{"formula": "a-SiO₂ surface, OH coverage 4.1 nm⁻²", "case": "etch step (*O)3Si(OH) + HF(g) → (*O)2SiF(OH) + *OH (HF breaking the Si-O back bond, with a neighbouring group of the surface as the proton's relay), Si site with initial Si–O bond lengths of 1.60, 1.63, 1.64 and 1.64 Å, cell area 1.45 nm²", "xc": "RPBE//r2SCAN+rVV10", "remark": "r2SCAN+rVV10 missed its lab check on barriers; a higher saddle may lie on the way; a lower path may exist; one patch of a glass that a learned potential made; one site of one small amorphous model; the saddle covers only a later part of the step; the saddle covers only part of the step; the surface is metastable, as it has a lower form", "reverse barrier [eV]": 1.95}